Computed values

We ran r2SCAN on Ti2Ac2O5S2 (No. 139) and found that its ΔE_f is -3.1 eV atom⁻¹. We ran r2SCAN on Co3Y (No. 166) and found that its mean atomic volume is 17 Å^3/atom. When Ac3Ni2AlO9 (P-3m1) is calculated with r2SCAN+U, the nearest-neighbour Al–O distance is 1.91 Å, the nearest-neighbour Ni–O distance is 1.96 Å and the nearest-neighbour Ac–O distance is 2.75 Å. When Sr2Hf3S8 (C2/m) is calculated with r2SCAN+rVV10, the hole effective mass at 8° from the c axis is 1.2 m0, the hole eff. mass (b direction) is 1.5 m0 and the hole mass 8° off the bc-plane normal is 4.1 m0. When YLaSe3 (No. 62) is calculated with r2SCAN+rVV10, the nearest-neighbour Y–Se distance is 2.87 Å and the nearest-neighbour La–Se distance is 2.98 Å. When Al9Pd3Mg (No. 12) is calculated with r2SCAN, the interband part of Im ε(ω) at a photon energy of 3 eV is 16 and the interband part of Im ε(ω) at a photon energy of 5 eV is 5.6. When BaCuO2 (P3121) is calculated with r2SCAN, the site-resolved magnetic moment (Cu) is 0.56 μ_B and the site-resolved magnetic moment (O) is 0.19 μ_B. When Zr4Sc15Y (No. 123) is calculated with r2SCAN, the net magnetic moment μ is 0.0 Bohr magnetons per atom.